Calculated properties

We ran r2SCAN on a Ga atom (neighbours O at 1.82, 1.85, 1.86 and 1.92 Å; nearest metal Zn at 2.86 Å; 4.12 Å from the defect) at an O vacancy (charge +1; the missing O was bonded to 2 In and 1 Ga; nearest metals In at 1.7 Å, Ga at 1.9 Å, In at 2.3 Å, Ga at 3.7 Å and Ga at 3.7 Å) in amorphous InGaZnO₄ (remark: not checked against measurements; a learned potential made the glass; this method's Ga and In couplings were 30 to 70% too small in two measured radicals; the isotropic part lacks core polarization; this form is never the stable one in HSE06) and found that its ⁶⁹Ga Fermi-contact hyperfine constant is 63.2 MHz, its principal ⁶⁹Ga hyperfine coupling constant of smallest magnitude is 60.3 MHz, its ⁶⁹Ga hyperfine coupling Ayy (intermediate-magnitude principal value) is 60.5 MHz and its largest-magnitude principal value of the ⁶⁹Ga hyperfine tensor is 68.9 MHz.